{"compound": "MoPt5(010) surface", "space_group": "Cmmm", "system": "11.8 Å film", "method": "EAM (force field)", "surface energy [J/m2]": 2.1}
{"compound": "BaSrMn2O5", "space_group": "P4/mmm", "system": "Ti_Mn defect, 1 in 8", "method": "r2SCAN", "remark": "not the ground state", "substitution energy [eV]": -4.0}
{"compound": "Co6Al5CdSi3", "space_group": "P31m", "system": "far pair", "method": "r2SCAN", "density of states within about 0.4 eV of the Fermi level [states/eV per atom]": 0.596}
{"compound": "Ti3Ru", "space_group": "P4/mmm", "system": "(110) surface, 4.3 Å film", "method": "r2SCAN", "mean distance to the nearest neighbour [Å]": 2.510, "distance between the film's outermost nuclei [Å]": 2.004, "shortest distance between two atoms [Å]": 2.463}